First-principles data

compound, case, functional, "average Mo-F bonding distance, added atoms to substrate atoms [Å]"
"F adatom on bcc Mo(110), one per surface cell", surface area per cell: 112 Å², r2SCAN, 2.25